DFT results

[ωB97M-V/SMD//B3LYP-D4] Si-Br cleavage in Si(SiH₃)₃-Br by F⁻ (halogen-etched Si cluster model, aqueous), associative attack at 1 molar etchant, with 3 more water molecules included explicitly (remark: this method missed its lab check; no saddle was found, so a constrained structure stands in for it; in ωB97M-V/SMD it lies below a neighboring minimum, so is no barrier from that side): Gibbs free energy of the first transition state (Si-F bond formation) relative to the separated reactants at 25 °C = 35.6 kJ/mol
[DFT-PBEsol] ZrAu₄ (Pnma), r²SCAN geometry, b < a < c setting: average carrier speed at the Fermi level = 5.26 ×10⁵ m/s